Computed values

Task: estimate the PBE0-D3(BJ)//ωB97X-D3(BJ) result for the gas-phase EI fragmentation pathway SbClBr2 + e⁻ → SbBr2 + Cl⁺ + 2e⁻ (remark: not checked against measurements).
Answer: 0 K thermochemical threshold energy 16.26 eV

Q: What does r²SCAN+rVV10 give for one H2O molecule in a-Al3O3N (most favorable site in one cell, center to nearest glass atom 2 Å before insertion, shortest contact after insertion 1.42 Å for H–O, no thermal motion) (remark: a learned potential made the glass; bonds of the glass change; for the intact gas, which may also react with the glass)?
A: The 7th highest harmonic vibrational wavenumber of the guest in the rigid glass is 590 cm⁻¹, the 8th highest harmonic vibrational wavenumber of the guest in the rigid glass is 410 cm⁻¹ and the 9th highest harmonic vibrational wavenumber of the guest in the rigid glass is 290 cm⁻¹.

Q: What does DFT (LDA) give for an antiparallel PtS2 homobilayer switching from AbC AcB to AbC BaC stacking by interlayer sliding (under a normal load of 1 GPa, stacking sequence read from the bottom, uppercase = anion) (remark: the same calculation in r2SCAN+rVV10 missed its lab check)?
A: The shear domain wall thickness in the FK model is 2.39 nm.

Q: What does DFT (r2SCAN) give for a Se-on-N substitution in beta-silicon nitride (ground-state structure at each charge state q) (remark: a doubtful state; not checked against measurements)?
A: The algebraically smallest eigenvalue of P_ij, the elastic dipole tensor, in the -1 charge state with E_F at the valence-band edge (positive if the crystal expands) is 10.3 eV, the P_2 (principal elastic dipole components ordered P_1 ≤ P_2 ≤ P_3, positive = expansive), q = -1, E_F = E_VBM is 21.0 eV and the largest elastic dipole eigenvalue at charge -1, Fermi energy at the valence-band maximum (positive if the lattice expands) is 31.1 eV.